When Ag5Br6 [C2/m] is calculated with r²SCAN+rVV10, the plasma frequency is 1.84 eV, the rms Fermi velocity is 3.00 ×10⁵ m/s, the resistivity times mean free path is 48.4 ×10⁻¹⁶ Ω m², the lowest plasma frequency is 0.61 eV, the highest plasma frequency is 2.92 eV and the resistivity times mean free path along best axis is 20.4 ×10⁻¹⁶ Ω m².
We ran DFT-r2SCAN on Sr₂LiGeH [P2₁/m] and found that its formation energy is -0.56 eV/atom.